PBEsol ΔSCF on r2SCAN+rVV10 geometries run on α-cristobalite SiO2(101) surface with 4.9 F atoms per nm², C atom (in C2H6N; bonded to 3 H and N; one of 2 alike) of reacted ZrCp(NMe2)3 (split into C9H17FN2Zr (with F from the slab, with no bond to the surface) and C2H6N (on Si)), θ = 0.61 nm⁻² (remark: its lab check passed, but had no case like this; other products may be lower) finished: C 1s binding energy (referenced to the vacuum level of the adsorbate-free surface, calibrated to one measured line) = 291.16 eV
PBEsol ΔSCF on r2SCAN+rVV10 geometries run on hydroxylated monoclinic HfO2(-111), with 2.3 terminal OH and 2.3 bridging OH per nm², C atom (in C4H13N2OSn; bonded to 3 H and N; one of 4 alike) of the adsorbed product of the step O-Sn(NMe2)3* + H2O → O-Sn(NMe2)2(OH)* + HNMe2 (earlier: Sn(NMe2)4 binds at O-H and loses NMe2 as HNMe2), coverage 0.76 per nm² (remark: its lab check passed, but had no case like this; the product may have lower forms) finished: C 1s binding energy (referenced to the vacuum level of the adsorbate-free surface, calibrated to one measured line) = 290.80 eV